## Ti5FeRh4 [P4/mmm]
r²SCAN results
interband ε2 (3 eV): 21
interband ε2 (5 eV): 13

## trigonal Ba2Sr3In4 [P-3m1]
r²SCAN results
mean Bader basin volume (Ba): 33.0 Å³
mean Bader basin volume (Sr): 24.7 Å³
mean Bader basin volume (In): 50.9 Å³

## monoclinic Ba3MgSn3 [C2/m]
r²SCAN results
resistivity times mean free path along worst axis: 404 ×10⁻¹⁶ Ω m²

## triclinic C16H15FN4O [P-1]
r2SCAN+rVV10 results
electron density of states mass: 5.6 m_e
effective density of conduction states at 300 K: 3.3e+20 per cm³
distance to the next conduction band: 0.07 eV
hole mass: 2.9 m_e
hole density of states mass: 7.0 m_e
effective density of valence states at 300 K: 4.7e+20 per cm³

## tetragonal UPdAs2 [P4/nmm]
r²SCAN results
electrons per atom (filled shells, U 6d): 2.8
electrons per atom (filled shells, U 5f): 2.9
band centre from the Fermi level (filled shells, U 5f): -0.76 eV
electrons per atom (filled shells, Pd 4d): 9.2
band centre from the Fermi level (filled shells, Pd 4d): -3.13 eV
electrons per atom (filled shells, As 4s): 1.5

## monoclinic Rb3K2AgBr6 [C2/m]
r2SCAN+rVV10 results
energy of formation: -1.69 eV/atom

## triclinic KLi3PbO4 [P-1]
r²SCAN results
bulk modulus: 67 GPa

## tetragonal HfSnSb [P4/nmm]
r²SCAN results
reflectance (450 nm): 50 %
reflectance (550 nm): 46 %
reflectance (633 nm): 45 %
reflectance (650 nm): 45 %

## Sr3Ni4Cu2P6 [Immm]
r²SCAN results
energy of formation: -0.78 eV/atom

## trigonal CdPtPuO6 [P-31c]
r²SCAN results
mean Bader basin volume (Cd): 14.4 Å³
mean Bader basin volume (Pt): 12.4 Å³
mean Bader basin volume (Pu): 14.0 Å³
mean Bader basin volume (O): 13.0 Å³

## monoclinic Ag2ZrS3 [C2/m]
HSE results
calculated band gap: 1.70 eV

## La4PdIn3 [P4/mmm]
r²SCAN results
electrons per atom (filled shells, In 5s): 1.2
band centre from the Fermi level (filled shells, In 5s): -5.27 eV
electrons per atom (filled shells, In 5p): 2.0
band centre from the Fermi level (filled shells, In 5p): -1.41 eV